With PBEsol, we obtain for Y2ScAlO6 [P-6m2] (at 3 GPa) a volumetric change of -1.673 %.